Simulation summary

## β-Si3N4 in P63/m, Rh on Si's site, charge 0, spin 1/2, about Cs symmetry
DD-PBE0 on HSE06 geometries results
spin population summed over all N atoms: 0.39 electrons
spin population summed over all Rh atoms: 0.57 electrons
spin population summed over all Si atoms: 0.04 electrons

## monoclinic ZrO2 in P21/c, N on O's site next to Sr on Zr's site, charge +2, spin 1/2, on the O site with 3 Zr at a mean 2.09 Å, about C1 symmetry
PBEsol on HSE06 geometries results
spin population summed over all N atoms: 0.57 electrons
spin population summed over all O atoms: 0.39 electrons
spin population summed over all Sr atoms: 0.00 electrons
spin population summed over all Zr atoms: 0.03 electrons